Computed values

DFT-r2SCAN run on V5S8 (P-1) finished: net magnetic moment μ = 0.13 μB per atom
r2SCAN+rVV10 run on monoclinic PaI₄ (C2/c) finished: net magnetic moment μ = 0.00 μB per atom
DFT-r2SCAN run on hexagonal Gd₂Co₁₂P₇ (P6̄) finished: net magnetic moment μ = 1.10 μB per atom
r2SCAN+U+rVV10 run on monoclinic Cs₄CuSb₂Cl₁₂ (C2/m) finished: net magnetic moment μ = 0.00 μB per atom
r2SCAN+rVV10 run on monoclinic La₄IrTe₃ (P2/c) finished: net magnetic moment μ = 0.11 μB per atom
DFT-r2SCAN run on hexagonal Eu₃Cu₈Sn₄ (P6₃mc) finished: net magnetic moment μ = 0.00 μB per atom
DFT-r2SCAN run on monoclinic EuRh(PO₄)₂ (C2/m) finished: net magnetic moment μ = 0.03 μB per atom
DFT-r2SCAN run on Li2AgGeF8 (Cmmm) finished: net magnetic moment μ = 0.00 μB per atom